crystal; space group; case; functional; remark; result
ZrV3C4; Pm-3m, #221; in the TaV3C4 lattice; r2SCAN; -; wavenumber of the lowest-lying optical phonon at the Brillouin zone centre (negative if imaginary) 193.6 cm-1
SrPb3Se4; Cmmm; -; BEEF-vdW; -; E_form -0.98 eV atom⁻¹
hexagonal perovskite BaNiO3; -; (0001) plane strained biaxially by +1%; r2SCAN; -; "total energy per atom referenced to zero strain 1.818 meV/atom; direction-averaged in-plane stress σ_ip (positive for tension) 2.159 GPa"
Se4O9; R-3, #148; (0001) plane strained biaxially by -2%; vdW-DF3-opt1; -; theoretical energy band gap 1.64 eV
Ta2NbWCu2; Cmmm, #65; -; HSE06; -; electronic DOS in a window of about ±0.2 eV centered on the Fermi energy 0.442 states/eV per atom
In6P3As2Sb; P3m1, #156; -; PBEsol; -; B_0 57 GPa
ScGe2; Cmcm, #63; -; HISS; -; wavenumber of the lowest-lying optical phonon at the Brillouin zone centre (negative if imaginary) 89.42 cm-1
Zn4GeSe5; I4, #79; -; LDA; -; effective mass of electrons 0.22 m0
Hf3NbC4; Pmmm; -; r2SCAN; -; "ρ_calc 11.61 g/cm^3; average nearest-neighbor distance ⟨d_NN⟩ 2.285 Å; lattice parameter a 3.246 Å; b 4.588 Å; c-axis lattice parameter 6.498 Å; average Nb-site bond length (6 nearest neighbors) 2.279 Å"
Ag2FeInO4; C2/m, #12; -; HSE06; -; maximum local spin moment 4.203 μB
Sr3Al2S6; I4/mmm; -; r2SCAN; -; "ρ_calc 3.299 g/cm^3; average nearest-neighbor distance ⟨d_NN⟩ 2.494 Å; lattice parameter a 4.625 Å; c-axis lattice parameter 23.96 Å; first-shell ⟨d⟩ at the S site 2.356 Å"
ordered Sc0.625In0.375N; R-3m, #166; -; PET-MAD-S 1.6 (machine-learned potential); -; average volume per atom 11.7 Å³/atom
MgPb2SnSe2S2; P2/m, #10; -; PBEsol; -; average volume per atom 24.6 Å³/atom
Zr2PdPt3Al2; P3m1, #156; -; PBEsol; -; "wavenumber of the lowest-lying optical phonon at the Brillouin zone centre (negative if imaginary) 70.88 cm-1; phonon-limited in-plane resistivity ρ_ab at 300 K 23.17 μΩ cm; phonon resistivity ρ_ph parallel to c at T = 300 K 43.44 μΩ cm; electron-phonon mass enhancement parameter λ 0.424; mean free path l_e of conduction electrons at 300 K 5.394 nm"
NbMoSiGe; Pmm2, #25; -; PET-OMAD-S (machine-learned potential); -; "Hill shear modulus 49.12 GPa; VRH Young's modulus 134.5 GPa; ν_H 0.369; polycrystalline longitudinal sound velocity 5.570 km s⁻¹; transverse sound velocity v_t of the polycrystalline aggregate 2.537 km s⁻¹; Θ_D (elastic) 339.6 K"
In2GaP2Sb; I-4m2, #119; -; vdW-DF3-opt2; -; theoretical energy band gap 0.00 eV
CdI2-type SiS2; P-3m1, #164; +0.5% uniaxial deformation along [11-20]; ωB97X; -; theoretical energy band gap 6.83 eV
Mg2ScPd2; C2/m, #12; -; HSE06; -; E_form -0.74 eV atom⁻¹
Ga4NP2As; Cm, #8; -; SevenNet-0 (machine-learned potential); -; average volume per atom 19.3 Å³/atom
SrMg3S4; P4/mmm, #123; -; SCAN; -; average volume per atom 20.4 Å³/atom
Mo5RuAgAl; Pmm2, #25; -; HISS; -; average volume per atom 15.0 Å³/atom
AgCd2InS4; I-42m, #121; -4.5% biaxial (001) strain at constant perpendicular cell length; DD-r2SCANH; -; theoretical energy band gap 2.34 eV
Mg2Sc2Ni; I4/mmm; -2% biaxial strain in the (001) plane; MACE-MPA-0 (machine-learned potential); -; average volume per atom 20.1 Å³/atom
FeGa2Te4; P-42m, #111; -; PBEsol; not the ground state; wavenumber of the lowest-lying optical phonon at the Brillouin zone centre (negative if imaginary) 51.24 cm-1